Computed values

polar orthorhombic HfO2 (Pca21, orthorhombic), Mg–La complex (MgHf–LaHf), charge 0, spin 1/2, about C1 symmetry, nucleus: O with 2 Hf at 2.03 Å and 1 La at 2.37 Å, 2.54 Å from the atom with the most spin; r2SCAN on HSE06 geometries (remark: the electron may be partly the host's own; the sign means little, as η is near 1); ¹⁷O quadrupolar coupling constant C_Q: 1.20 MHz
reaction Hf(cyclo[CCHCHCHCH])Cp(NH)Cl* → Hf(cyclo[CCHCHCHCH])CpCl* + NH* on Hf/N-terminated HfN(100); RPBE//rev-vdW-DF2 (remark: this method puts whole depositions too far uphill); ΔE of reaction with adsorbates at infinite separation: 1.21 eV
bare NiAl(110), ordered monolayer of the phosphonic acid C4H11O3P (R-PO(OH)2 → RPO3H* + ½ H2, R = butyl), 4.33 molecules per nm², 1 per cell; rev-vdW-DF2 (remark: this kind of calculation missed its lab check; such changes were mostly too negative); work function change upon coating: -1.92 eV
Ga at the coincidence interface of Cu(111) with Si-terminated 3C-SiC(111), one solute atom per 0.72 nm², matched at 13:9 surface cells, rotated by 13.9°, SiC strained by -1.4% and -1.4%; PBEsol (remark: the same calculation in r2SCAN missed its lab check; an idealized interface, with no sites tried inside the SiC; the conductor would break within itself first); Rice-Wang change in work of separation per solute atom, solute on the Cu fracture surface (negative if embrittling): -0.47 eV
Al(CH3)2Cl adsorbed on an aluminum-terminated Al3Ta(110) slab precovered with 7.2 bromine atoms per nm², A = 1.4 nm²; RPBE//rev-vdW-DF2 (remark: the same calculation in rev-vdW-DF2 missed its lab check on clean surfaces; the surface itself rearranges; the layer rearranges into a lower form than its reference; may include a further rebuilding of the surface); binding energy to the surface (negative if bound): 0.37 eV
aqueous cleavage of the Si-H bond of Si-H at a corner of a ten-atom cage cut from silicon and capped with H, as on a (111) face (a cluster model of silicon) by water (helped by H3PO4), plus 3 explicit H2O, etchant conc. 1 M, proceeding associatively; ωB97M-V/C-PCM//B3LYP-D4 (remark: this method missed its lab check; in ωB97M-V/SMD it lies below a neighboring minimum, so is no barrier from that side); G_rel of the Si–O bond-forming, H-transfer transition state TS1 (25 °C, zero at separated reactants): 154.2 kJ/mol
gaseous HfH3, name: hafnium trihydride; ωB97M-V//ωB97X-D3(BJ) (remark: a ground state's spin is unsure); adiabatic electron affinity (EA_a): 0.44 eV
gaseous SeMe(tBu), name: (tert-butyl)(methyl)selenium; r2SCAN-D4//ωB97X-D3(BJ) (remark: this method's mean absolute error is over its lab check's limit); ionization energy without geometry relaxation: 7.90 eV
Ru(CH2CHCHCH2)(CO)3* dissociation into Ru(CH2CHCHCH2)(CO)2* and CO* on Ru(0001) with 7.5 preadsorbed NH per nm², A = 1.59 nm²; RPBE//rev-vdW-DF2 (remark: the layer has a lower arrangement that the search missed); transition-state energy referenced to the vapor-phase reactant: 0.24 eV
HfSiO4 (I41/amd), Ni on Hf's site, with the pure elements as reservoirs; HSE06 (remark: a hybrid suits this metal reservoir poorly; not checked against measurements); defect formation energy E^f for a mid-gap Fermi level: 7.93 eV; favored charge state for the Fermi level at the gap center: -2 e; defect formation energy at the valence band maximum (q = +2): 11.53 eV; defect formation energy at the valence band maximum (q = +1): 11.54 eV; defect formation energy at the valence band maximum (q = -1): 13.55 eV; defect formation energy at the valence band maximum (q = -2): 15.18 eV
alpha-BeO, B incorporated on the Be sublattice (BBe), overall spin moment 0 μB when the defect charge is -1, 1 μB when it is -2; HISS (remark: it has rearranged away from the named sites; one charge is never the lowest (negative U); such values missed their lab check); vertical absorption energy for exciting an electron from the defect at charge -2 to the conduction band: 4.04 eV; vertical emission energy for radiative hole capture at charge state -2: 6.81 eV
RuAl(110)/Pca2_1-Hf0.5Zr0.5O2(001)/RuAl(110) heterostructure under short-circuit boundary conditions, 8 cation planes thick, ordered alloy, CsCl-type RuAl strained to fit the film, abrupt single-domain model, polarization counted from cubic fluorite, with 1/2 O removed and 1/2 F added for each outermost cation at its top interface, polarized toward the top interface, planes counted from the interface that the polarization points away from; r2SCAN+rVV10 (remark: not checked against measurements); PDOS of cation plane 1 at the Fermi level: 0.065 per eV per cation; PDOS of cation plane 2 at the Fermi level: 0.0031 per eV per cation; PDOS of cation plane 3 at the Fermi level: 0.00024 per eV per cation; PDOS of cation plane 4 at the Fermi level: 1.7e-05 per eV per cation; PDOS of cation plane 5 at the Fermi level: 3.4e-05 per eV per cation; PDOS of cation plane 6 at the Fermi level: 0.00042 per eV per cation
unmodified platinum (111), ordered monolayer of the carboxylic acid C8H8O2 (R-COOH → RCOO* + ½ H2, R = benzyl); BEEF-vdW on rev-vdW-DF2 geometries (remark: not checked against measurements; a small difference, which magnifies errors); ΔE_rxn per additional molecule for a coverage change from 3.75 to 4.28 nm⁻² (exothermic if negative): 2.4 eV; ΔE_rxn per additional molecule for a coverage change from 4.28 to 5.00 nm⁻² (exothermic if negative): 0.4 eV
α-Al2O3 (R-3c, rhombohedral), Mn incorporated on the Al sublattice (MnAl), charge -1, spin 5/2, about C3 symmetry, nucleus: O with 3 Al at 1.80 to 1.92 Å and 1 Mn at 1.99 Å, 1.99 Å from the atom with the most spin, mean of 3 alike; HSE06; PAW-sphere p spin population of the atom: 0.032 electrons
O dangling bond (backed by one Si) with added F near the interface of SiO2 on Si(001) (model 3), at a depth of 5.4 Å in amorphous SiO2 from interface 1; HSE06 (remark: one site in one model; the site was built around H, so may be tight; a lower structure may be missing; the passivant doesn't stay bonded at the defect; the defect moves or rebonds away from this site; not checked against measurements); energy change on passivation, with atoms exchanged with F2 molecules and the Fermi level at the centre of the silicon band gap (negative if energy is released): -1.56 eV; passivation energy with HF, releasing 1/2 H2 (negative if exothermic, Fermi level at Si midgap): 1.35 eV
amorphous In-Zn mixed oxide with a molar In-to-Zn ratio of 5:1, O atom (bonded to 3 In and 1 Zn at 2.07 to 2.23 Å), sample 4, generated by quenching, no defect introduced; HSE06 on r2SCAN geometries (remark: such values missed their lab check; a learned potential made the glass); NQCC C_Q for ¹⁷O: 1.32 MHz
amorphous In-Zn mixed oxide with a molar In-to-Zn ratio of 1:2, In atom (with a share of the trapped electrons; neighbours O at 2.13, 2.16, 2.16, 2.22 and 2.25 Å; nearest metal Zn at 2.88 Å; 2.53 Å from the defect) at interstitial H (charge -1; as a hydroxyl; nearest metals Zn at 2.4 Å, In at 2.5 Å, Zn at 2.6 Å, In at 2.7 Å and Zn at 2.7 Å); HSE06 ΔSCF on r2SCAN geometries (remark: not checked against measurements; a learned potential made the glass; it may ionize in a larger cell; metals trap two of the electrons, and in HSE06 such forms are almost never as stable as charge +1; without the cell's charged background, about 0.2 eV higher per unit of positive charge); In 3d BE shift vs. mean In BE of the defect-free film: -0.32 eV
interstitial H in amorphous In-Si-Zn oxide (In:Si:Zn = 3:1:2), 145-atom sample no. 5; HSE06 (relaxed in HSE06) + transition-state theory with r2SCAN prefactors (remark: a learned potential made the glass; the activation energy is too high, to judge by measurements on In-Ga-Zn oxides; the highest saddle's energy is only estimated); activation energy of the defect diffusion coefficient, charge +1, 100–400 °C: 1.16 eV; log10 D_0 (cm²/s), q = +1, 100–400 °C: -1.5
diamond cubic Si (Fd-3m), interstitial Cu, charge 0, spin 1/2, about Td symmetry, nucleus: Cu with 10 Si at 2.42 to 2.76 Å, part of the defect and with the most spin; HSE06 (remark: transition-metal guests' couplings missed their lab check; probably depends on the cell's size); isotropic hyperfine coupling constant a_iso for ⁶³Cu: 1445 MHz; ⁶³Cu anisotropic hyperfine constant b (A∥ = a + 2b): 0.00 MHz
non-crystalline In–Ga–Zn oxide with [In]:[Ga]:[Zn] = 1:4:1, O atom (bonded to 2 In, 1 Ga and 1 Zn; 3.79 Å from the defect) at an O vacancy (charge 0; the missing O was bonded to 2 Ga; nearest metals Ga at 1.7 Å, Ga at 1.7 Å, Zn at 2.7 Å, Ga at 2.9 Å and Zn at 3.1 Å); r2SCAN (remark: not checked against measurements; a learned potential made the glass; with the core hole its sign may differ); initial-state contribution to the O 1s binding energy shift from the average over O atoms in the defect-free film: 0.40 eV; initial-state oxygen 1s core-electron binding energy minus that of the same atom without the defect: -0.13 eV
NH2(ads) on Ir(211) precovered with cyclopentadienyl (Cp) groups at 1.6 per nm², A = 1.82 nm²; optB88-vdW//rev-vdW-DF2 (remark: the same calculation in rev-vdW-DF2 missed its lab check on clean surfaces; the clean surface's cell may differ in width); change in adsorption energy relative to the clean surface (positive = weaker binding): 0.18 eV
a shorted capacitor of wurtzite Ga0.67Sc0.33N (0001) between Al-ended NiAl(001) electrodes, 8 cation planes thick, ordered alloy with zigzag chains of the rarer cation, CsCl-type NiAl strained to fit the film, abrupt single-domain model; LDA on r2SCAN+rVV10 geometries (remark: the same calculation in r2SCAN+rVV10 missed its lab check; includes any change in the interface's bonding); ΔΦ_B for electrons (P away from electrode − P toward electrode): -0.93 eV
non-crystalline In–Ga–Zn oxide with [In]:[Ga]:[Zn] = 10:1:1, O atom (bonded to 3 In; 3.67 Å from the defect) at an O vacancy (charge 0; the missing O was bonded to 4 In; nearest metals In at 1.8 Å, In at 2.0 Å, In at 2.4 Å, In at 2.7 Å and In at 3.9 Å); r2SCAN (remark: not checked against measurements; a learned potential made the glass; with the core hole its sign may differ); initial-state contribution to the O 1s binding energy shift from the average over O atoms in the defect-free film: -0.41 eV; initial-state oxygen 1s core-electron binding energy minus that of the same atom without the defect: -0.01 eV
surface reaction SiClF2_ads → SiClF_ads + F_ads on Ti5Si3(0001), Si/Ti termination; optB88-vdW//rev-vdW-DF2 (remark: not checked against measurements; the program warned about an electronic state); ΔE of reaction with adsorbates at infinite separation: -1.05 eV
bilayer of α-In2Se3-type Al2Te3 (fourfold side down) sliding from AbBcA BcCaB to AbBcA CaAbC stacking, atomic planes listed from the bottom, A/B/C for anions and a/b/c for cations; LDA (remark: not checked against measurements; rough, as the gap is nearly or fully closed; a change to the β form may be easier than sliding); sliding barrier (out of AbBcA BcCaB stacking): 25.94 meV per unit cell; sliding barrier per area (out of AbBcA BcCaB stacking): 1.840 meV/Å²; sliding barrier (out of AbBcA CaAbC stacking): 17.79 meV per unit cell
a single Mn adatom at an A step (with a square microfacet) of Ag(111); transition-state theory on RPBE with r2SCAN+rVV10's prefactor (remark: the same calculation in r2SCAN+rVV10 missed its lab check on barriers; the adatom is metastable, as it's lower once it enters or rearranges the surface; only a scale, as the barrier is under 3 kT); adatom jump rate per path on the terrace at 25 °C: 3.1e+11 s⁻¹; adatom jump rate per path on the terrace at 100 °C: 4.3e+11 s⁻¹; adatom jump rate per path on the terrace at 250 °C: 6.3e+11 s⁻¹; adatom jump rate per path on the terrace at 400 °C: 7.8e+11 s⁻¹
monoclinic ZrO2 (P21/c, monoclinic), Se incorporated on the O sublattice (SeO), O sublattice position coordinated by 3 Zr atoms, mean separation 2.09 Å, total spin magnetization 1 μB (charge state +3), 0 μB (charge state +2); DD-r2SCAN (remark: it has rearranged away from the named sites; one charge is never the lowest (negative U); the host also self-traps holes; such values missed their lab check); vertical emission energy for radiative hole capture at charge state +2: 0.73 eV; vertical optical ionization energy, hole to the valence band, initial charge state +3: 2.78 eV
the reaction Co(EtCp)2* → Co(EtCp)* + (EtCp)* on Si-terminated CoSi2(111) precovered with 8.1 H per nm², 1.49 nm² cell; harmonic transition-state theory on RPBE//rev-vdW-DF2 (remark: the layer has a lower arrangement that the search missed; the saddle is mainly another motion than the bond's breaking; may be too fast, as any rise to the separated fragments isn't counted); log10(k_1/s⁻¹), forward step, T = 200 °C: -2.5; log10(k_1/s⁻¹), forward step, T = 300 °C: 0.4; log10(k_1/s⁻¹), forward step, T = 400 °C: 2.4
solid Os(cod)(C6H4F2) (C6H4F2 has SMILES Fc1ccc(F)cc1), hypothetical molecular crystal, packing as in the Ru analogue, space group P212121, 4 formula units per primitive cell; PBE0-D4//rev-vdW-DF2 (remark: the same calculation in rev-vdW-DF2 missed its lab check on differences between like compounds); magnitude of the static lattice energy (vibrations neglected): 93.2 kJ/mol; Δ_subH at 298 K (approximated by static Δ_subE − 2RT): 88.2 kJ/mol; static sublimation energy (D4 dispersion term only): 101.6 kJ/mol
substitutional gallium (Ga_Hf) near the interface in an amorphous HfO2-on-In3GaZn2O8 stack, both layers amorphous, distance to interface 1 = 1.9 Å, in a-HfO2, O coordination number 8; TASK (remark: one site in one model; shallow levels aren't counted; includes a wider rearrangement of the stack); stable charge state at the a-In3GaZn2O8 VBM: 1 e; q at E_F = E_CBM of amorphous In3GaZn2O8: -1 e
second transition state in the aqueous oxidation of the Si-Si bond of SiHF-Si on an edge of a ten-atom cage cut from silicon and capped with H, as on a (100) face (a cluster model of silicon) by ClO⁻, 3 further explicit waters, etchant at 1 mol/L, multistep oxidation; at this point: Si-O forms, Si-Si breaks and O-Cl breaks; B3LYP-D4/C-PCM; internuclear distance of the scissile Si–Si bond to the leaving group: 2.451 Å; magnitude of the unstable-mode frequency: 353 cm-1
amorphous Ga-Zn mixed oxide with a molar Ga-to-Zn ratio of 1:1, O atom (neighbours Ga at 1.91 Å (which has 5 O), Zn at 2.01 Å (5 O), Zn at 2.06 Å (4 O), Zn at 2.07 Å (4 O); 2.72 Å from the defect) at an O vacancy (charge 0; the missing O was bonded to 2 Ga and 1 Zn; nearest metals Ga at 1.5 Å, Ga at 1.6 Å, Zn at 2.3 Å, Zn at 3.3 Å and Ga at 3.6 Å); HSE06 on r2SCAN geometries (remark: such values missed their lab check; a learned potential made the glass); NQCC C_Q for ¹⁷O: -2.32 MHz; quadrupolar asymmetry parameter η_Q: 0.73